Q: What does GGA-PBE give for WC-type NbN (space group P-6m2) (-1% uniaxial strain along [0001])?
A: The density of states within about 0.2 eV of the Fermi level is 0.122 states/eV per atom, the energy relative to the unstrained cell is 2.563 meV/atom and the uniaxial stress, positive in tension is -7.168 GPa.

Q: What does GGA-PBE give for trigonal SnSi11 (space group P3m1, no. 156) (remark: doubtful: it includes the strain energy of another functional's geometry)?
A: The energy of formation is 0.1 eV/atom.

Task: estimate the rev-vdW-DF2 result for W3MoSe8 (space group Pmm2) (-0.8% uniaxial strain along [100]).
Answer: longest distance from Mo to its first shell of neighbours 2.547 Å and mean transverse strain 0.151 %

Task: estimate the PET-OMat-S (machine-learned potential) result for monoclinic Pd3Ni3GeSi2 (space group Pm, no. 6) (+1.5% uniaxial strain along [100]).
Answer: volume 13 Å³/atom

Task: estimate the optB88-vdW result for beta1-V2H.
Answer: theoretical band gap 0.0 eV
As measured, VH0.5 (alloy) has a band gap of 0 eV (a metal, no gap).

Task: estimate the rev-vdW-DF2 result for hexagonal PbMgSSe (space group P6_3mc, no. 186).
Answer: energy of formation -0.9 eV/atom

Task: estimate the GGA-PBEsol result for eta-Ta2N3 (space group Pnma).
Answer: volume 10 Å³/atom

Task: estimate the DFT-LDA result for tetragonal Pb2TiSnO6 (space group P4/mmm, no. 123).
Answer: hole mass (harmonic mean over directions) 0.447 m_e

Task: estimate the DFT-LDA result for 1T-TaTe2 (space group P-3m1) (remark: doubtful: it includes the strain energy of another functional's geometry).
Answer: energy of formation -0.3 eV/atom

Q: What does r²SCAN give for B2 MnAu (space group Pm-3m, no. 221)?
A: The density of states within about 0.4 eV of the Fermi level is 0.431 states/eV per atom and the largest spin moment on one atom is 4.187 μB.
Experimentally, MnAu (distorted CsCl type, P4/mmm) has an ordered moment of 3.5 μB (for Mn).

Q: What does GGA-PBEsol give for hexagonal LiIO3 (+1% uniaxial strain along [0001])?
A: The mean transverse strain is -0.094 %.

Q: What does LAK give for monoclinic Ag2PdSn (space group Pm, no. 6) (-0.5% biaxial strain in the (100) plane)?
A: The density of states within about 0.2 eV of the Fermi level is 0.338 states/eV per atom.

Q: What does GGA-PBEsol give for monoclinic GeSiN2O (space group P2_1, no. 4) (+3% biaxial strain in the (100) plane, other dimensions held)?
A: The mean electron mass is 0.45 m_e.

Task: estimate the mBJ result for Ga2AlP3 (space group Imm2) (+2.25% shear strain between [001] and [100]).
Answer: theoretical band gap 2.4 eV

Task: estimate the GGA-PBEsol result for WMoN2 (space group Cc).
Answer: density of states within about 0.4 eV of the Fermi level 0.390 states/eV per atom

Task: estimate the rev-vdW-DF2 result for GeZnS2 (space group P4mm) (at 6 GPa).
Answer: volume 18 Å³/atom